Calculated properties

Compound & Case & Functional & Maximum retarding force on the recoiling Si(OH) fragment [eV/Å] & Δz(Si(OH)) at peak force [Å] & Angle of departure from the surface normal as the recoiling Si(OH) comes clear [°] & Lateral kinetic energy of Si(OH) as it clears the surface [eV] & KE_rot + KE_vib of Si(OH) as it clears the surface [eV] & Kinetic energy E$_k$ of the slab as the Si(OH) comes free of the surface [eV] \\
\hline
Si$_{0.5}$Ge$_{0.5}$(100):OH,H with OH at the Si and H at the Ge of each dimer, alternating sides of the row & recoil ejection of Si(OH) from the surface, kick along the outward normal to the group Si(OH) as a whole, which has 3 Si-Ge bonds to the surface and whose Si lies 2.10 Å below the highest atom, 1.22 nm² cell at 0 K, one trajectory after a recoil of 7.605 eV & r2SCAN molecular dynamics & 4.28 & 1.08 & 32 & 0.27 & 0.16 & 0.54 \\